In the lab, Fe2Si (phase not stated) shows a formation enthalpy of -77.9 kJ/mol. r2SCAN+rVV10 gives diiron silicide (space group P-62m, #189) (remark: doubtful: it includes the strain energy of another functional's geometry) a formation energy per atom of -0.24 eV per atom.
HSE gives β-zirconium molybdate a formation energy per atom of -2.41 eV per atom.
DFT-LDA gives PtGeS2Se (space group C2/m, #12) a formation energy per atom of -0.39 eV per atom.
PET-OMAD-S (machine-learned potential) predicts that MgCd2Se3 (space group P-3m1, #164) has a formation energy per atom of -0.72 eV per atom.
LAK predicts that Ga2Mg5Bi (space group I4/mmm, #139) (remark: doubtful: it includes the strain energy of another functional's geometry) has a formation energy per atom of 0.02 eV per atom.
r2SCAN+rVV10 gives Ge4Zn2O4Br3Cl (space group P1) a formation energy per atom of -1.21 eV per atom.
MACE-MPA-0 (machine-learned potential) predicts that PdIn4 (space group P4/nbm) has a formation energy per atom of -0.22 eV per atom.
MACE-MPA-0 (machine-learned potential) gives Pd2Te3 (space group P-3m1, #164) a formation energy per atom of -0.37 eV per atom.
DFT-LDA predicts that KCrSeTe (space group R3m, #160) (remark: doubtful: it includes the strain energy of another functional's geometry) has a formation energy per atom of -0.63 eV per atom.
Experimentally, TiSe (phase not stated) has a formation enthalpy of -222 kJ/mol (298.15 K, provisional value, uncertainty 42 kJ/mol, phase homogeneity range uncertain, calorimetry). r²SCAN predicts that titanium monoselenide (space group P-6m2, #187) has a formation energy per atom of -1.29 eV per atom.
rVV10 predicts that Ta2Te2Se (space group C2/m, #12) has a formation energy per atom of -0.39 eV per atom.
HSE predicts that BaCaPb (space group Pnma, #62) (remark: doubtful: it includes the strain energy of another functional's geometry) has a formation energy per atom of -0.72 eV per atom.
MACE-MPA-0 (machine-learned potential) predicts that TaPd9Ga2 (space group I4/mmm, #139) has a formation energy per atom of -0.51 eV per atom.
r2SCAN+D3(BJ) predicts that CdHg4S5 (space group I-4) (remark: doubtful: it includes the strain energy of another functional's geometry) has a formation energy per atom of -0.35 eV per atom.
GAM predicts that Zr5Ti2N7 (space group I4/mmm) (remark: doubtful: it includes the strain energy of another functional's geometry) has a formation energy per atom of -1.00 eV per atom.
DFT-LDA predicts that Mg3Au2Zn (space group P4/mmm, #123) (remark: doubtful: it includes the strain energy of another functional's geometry) has a formation energy per atom of -0.44 eV per atom.